Formula  Space group  System  Method  Remark  Result
ZnPt2Rh  #119  -  DFT (PBEsol)  -  elastic modulus C13 204.3 GPa; elastic modulus C33 321.8 GPa; elastic modulus C44 107.5 GPa; direction-averaged Drude plasma frequency 3.836 eV; intraband plasma frequency ωp (E ∥ ab) 4.138 eV; c-axis Drude plasma frequency 3.144 eV
HfSi5Mo2Ru4  #139  -  DFT (PBEsol)  -  compression modulus 251 GPa
InHg2AgTe3Se  #8  -  PET-MAD-S 1.6 (machine-learned potential)  -  E_f -0.3 eV atom⁻¹
Ga2InCd3P3Se3  #8  -  HSE06 hybrid DFT  -  E_f -0.5 eV atom⁻¹
PbBa2F6  #71  +1.6% biaxial strain in the (010) plane  r²SCAN+SOC  -  average volume per atom 19 Å³/atom
Li6PO5I  #216  -  HSE06 hybrid DFT  -  theoretical energy band gap 6.9 eV
AlGa3BSb5  #44  -  PET-MAD-S 1.6 (machine-learned potential)  without LO-TO splitting  highest-frequency Γ mode without LO–TO splitting 495 cm^-1
Mg4SrLa  #216  -  DFT (PBEsol)  -  theoretical energy band gap 0.0 eV